FrFeSn2O6 in P2/m; r2SCAN+U; energy of formation -1.8 eV per atom
hexagonal In3Sc3Zr2 in P6_3/mcm, hexagonal; r²SCAN; energy of formation -0.4 eV per atom
TlCrCl3 in C2/c; GGA-PBE; energy of formation -1.0 eV per atom
triclinic Nb4O15Rb5V in P1, triclinic; r2SCAN+rVV10; energy of formation -2.7 eV per atom
cubic CdLu2O4 in Fd-3m, cubic; r2SCANh; energy of formation -3.1 eV per atom
tetragonal AgBa2FeO5 in P4/mmm, tetragonal; r²SCAN; energy of formation -1.9 eV per atom
rhombohedral F12K2Ni3 in R-3m, rhombohedral; r2SCAN+U; energy of formation -2.1 eV per atom
monoclinic CrF6LiMn in C2/c, monoclinic; GGA-PBE; energy of formation -2.6 eV per atom
tetragonal Au2CdSiTe4 in I-4, tetragonal; r2SCAN+rVV10; energy of formation -0.1 eV per atom
tetragonal CaCoSi in P4/nmm, tetragonal; r²SCAN; energy of formation -0.5 eV per atom
monoclinic Br6TiTl2 in P2_1/c, monoclinic; r2SCAN+rVV10; energy of formation -1.2 eV per atom
CuAlSe2 in Pna21; r²SCAN; energy of formation -0.7 eV per atom
monoclinic BrI6K3 in C2/m, monoclinic; r2SCAN+rVV10; energy of formation -1.0 eV per atom
CsBaI3 in R-3; GGA-PBE; energy of formation -1.7 eV per atom
orthorhombic Ru2ScSi2 in Pbcm, orthorhombic; r²SCAN; energy of formation -0.9 eV per atom
rhombohedral AsMn5Te4 in R-3m, rhombohedral; r²SCAN; energy of formation -0.5 eV per atom
cubic Ca2H6Os in Fm-3m, cubic; r²SCAN; energy of formation -0.7 eV per atom
orthorhombic Co5Ga3 in Immm, orthorhombic; r²SCAN; energy of formation -0.1 eV per atom
rhombohedral KMg2P3Zn2 in R-3m, rhombohedral; r2SCAN+rVV10; energy of formation -0.6 eV per atom
trigonal Co5Zn in P-3m1, trigonal; r²SCAN; energy of formation 0.0 eV per atom
orthorhombic HgLiO4V in Imma, orthorhombic; r²SCAN; energy of formation -1.9 eV per atom
cubic Rb2TiF6 in Fm-3m; r2SCAN+rVV10; energy of formation -3.6 eV per atom
monoclinic Ba2CoNbO6 in C2/m, monoclinic; r2SCAN+U; energy of formation -2.8 eV per atom
MnB2O4 in C2; r2SCAN+U; energy of formation -2.5 eV per atom